Computed values

According to DFT (r2SCAN), Ni3Ga2Al in P4/mmm, No. 123 has a nickel 3d density of states at the Fermi energy per eV per nickel atom of 0.49, a gallium 4s density of states at the Fermi energy per eV per gallium atom of 0.047, a gallium 4p density of states at the Fermi energy per eV per gallium atom of 0.24 and an aluminum 3p density of states at the Fermi energy per eV per aluminum atom of 0.23.